Compound; Space group; Case; Theory; Result
Sr2ZrTiO6; Amm2; at 4 GPa; PBEsol; "longest Sr–neighbour distance in the first coordination sphere 3.108 angstrom; volume change -2.614 %"
SrTaP2Cl; Ima2; +1.2% biaxial strain in the (001) plane; PBEsol; "longest Sr–neighbour distance in the first coordination sphere 3.662 angstrom; relative change in the (001) interplanar spacing -1.671 %"